Calculated properties

- gas-phase reaction IrI3 → IrI2 + I: PBE0-D3(BJ) (remark: a ground state's spin is unsure) R(Ir-I_LG) in the reactant, LG = leaving group 2.483 Å, total Wiberg-Mayer bond index to the leaving ligand 1.00, relaxed force constant of the dissociating bond 224 N/m, q_Bader(leaving ligand) in the reactant -0.02 e, vertical electronic dissociation energy (unrelaxed fragments) 218 kJ/mol